transition-state theory on rev-vdW-DF2//r2SCAN+rVV10 gives the reaction O-[C3H9Si]* + Ta(NtBu)(NMe2)3 → O-Ta(NtBu)(NMe2)2* + [C3H9Si]NMe2 (Ta(NtBu)(NMe2)3 = (tert-butylimido)tris(dimethylamido)tantalum) at a full inhibitor layer of (dimethylamino)trimethylsilane (bound by SiMe3(NMe2) + H* → SiC3H9* + C2H7N; 0.7 per nm²) on methylated a-SiO$_{2}$ (SiOCH model) with 2.8 Si-CH$_{3}$ and 1.4 OH per nm² (1.45 nm² cell, gas at 10 Pa) (remark: not checked against measurements; from a constrained structure, not a true saddle; one patch of a glass that a learned potential made; the slab may have a lower form; with estimated vibrations) a log10 of the rate constant from the adsorbed state in s⁻¹ at 250 °C of -5.7.